We ran r²SCAN on a freestanding sheet of GaIn<sub>3</sub>Se<sub>3</sub>S (remark: doubtful) and found that its ionization energy is 6.25 eV. When AgCsF<sub>2</sub> (P4/mmm) is calculated with PET-MAD-S 1.6 (machine-learned potential) (remark: without LO-TO splitting), the highest zone-center phonon is 290 cm⁻¹. When MnCdS<sub>2</sub> (C2/m) is calculated with GGA-PBE, the formation energy is -0.48 eV per atom. When SbNbBi<sub>2</sub>I<sub>2</sub> (P-6m2) is calculated with LAK (remark: doubtful: it includes the strain energy of another functional's geometry), the formation energy is 0.32 eV per atom. We ran PET-OMat-S (machine-learned potential) on TiMoCo4 (Pmma) (remark: without LO-TO splitting) and found that its highest zone-center phonon is 379 cm⁻¹. When Pb<sub>8</sub>S<sub>3</sub>Se<sub>5</sub> (Pm) (biaxially strained by +1.6% in the (001) plane) is calculated with rev-vdW-DF2, the hole mass (harmonic mean over directions) is 0.157 m_e, the energy relative to the unstrained cell is 5.105 meV/atom and the mean in-plane stress, positive in tension is 1.759 GPa. When AlIn<sub>2</sub>P<sub>2</sub>As (P3m1) (biaxially strained by +1.5% in the (0001) plane) is calculated with SevenNet-0 (machine-learned potential), the volume is 25.9 Å³ per atom. We ran GGA-PBEsol on Zr<sub>3</sub>Hf<sub>3</sub>SiC<sub>2</sub>N<sub>3</sub> (Cm) and found that its volume is 13.1 Å³ per atom. When ZnCdMgO<sub>3</sub> (Cm) is calculated with HSE06@PBE, the computed smallest direct gap is 2.303 eV. We ran rev-vdW-DF2 on WPdSe<sub>4</sub> (P2/m) and found that its volume is 21.2 Å³ per atom. When Hg<sub>3</sub>Cd<sub>3</sub>SSe<sub>5</sub> (P3m1) is calculated with GGA-PBEsol (remark: without LO-TO splitting), the highest zone-center phonon is 257 cm⁻¹. When TaTiSiGe (Pmm2) is calculated with PET-OMAD-S (machine-learned potential), the bulk modulus is 150 GPa. We ran r2SCAN+D3(BJ) on Ga<sub>4</sub>TeSe<sub>3</sub> (P-3m1) (P-3m1 ordering, 0% unlike pairs) and found that its formation energy is -0.59 eV per atom. We ran GGA-PBEsol on Al<sub>2</sub>Ti<sub>4</sub>CO (P-3m1) and found that its density of states at the Fermi level is 0.391 states/eV per atom. When CuAu-ordered Ga<sub>2</sub>AsSb (P-4m2) (biaxially strained by +2.4% in the (001) plane) is calculated with GGA-PBEsol, the energy relative to the unstrained cell is 7.878 meV/atom and the mean in-plane stress, positive in tension is 2.056 GPa. We ran GGA-PBE on TiWO5 (I4mm) and found that its lattice constant a is 5.163 Å, its lattice constant c is 9.282 Å, its density is 4.184 g/cm³ and its mean distance to the nearest neighbour is 1.856 Å. When aluminum nitride (AlN) (P-6m2) is calculated with LDA, the shear modulus (Hill average) is 50.98 GPa, the Young's modulus (Hill average) is 132.8 GPa, the elastic constant C11 is 406.0 GPa, the elastic constant C12 is 295.0 GPa and the elastic constant C13 is 37.83 GPa. Experiment gives AlN (P63mc) a shear modulus of 131 GPa and a Young's modulus of 308 GPa (ceramic, 298 K, dense). We ran PBE+U on NiTlCaO<sub>4</sub> (P2<sub>1</sub>2<sub>1</sub>2<sub>1</sub>) and found that its magnetic moment is 0.00 μB per atom. When MnFe2Ga (I4/mmm) is calculated with GGA-PBEsol, the volume is 11.2 Å³ per atom. When In<sub>7</sub>P<sub>4</sub>As<sub>3</sub> (R3m) is calculated with GFN1-xTB (tight binding), the shear modulus (Hill average) is 19.96 GPa, the Young's modulus (Hill average) is 53.99 GPa, the elastic constant C11 is 91.94 GPa, the elastic constant C12 is 48.17 GPa, the elastic constant C13 is 42.77 GPa and the elastic constant C33 is 97.21 GPa. We ran PET-OMAD-S (machine-learned potential) on ZnHg<sub>6</sub>SeTe<sub>6</sub> (R3m) (remark: without LO-TO splitting) and found that its highest zone-center phonon is 180 cm⁻¹. When Zn<sub>2</sub>Cd<sub>3</sub>S<sub>3</sub>Se<sub>2</sub> (Cm) (+1.5% uniaxial strain parallel to [001]) is calculated with optB88-vdW, the computed band gap is 0.87 eV. When TiPbCaSrO<sub>6</sub> (I-4) (biaxially strained by -0.75% in the (001) plane) is calculated with HSE, the computed smallest direct gap is 3.215 eV. When InAlB2N4 (P3m1) (on the lattice of GaAlB2N4) is calculated with GGA-PBEsol, the mean distance to the nearest neighbour is 1.644 Å and the mean distance from the In site to its 4 nearest neighbours is 1.988 Å.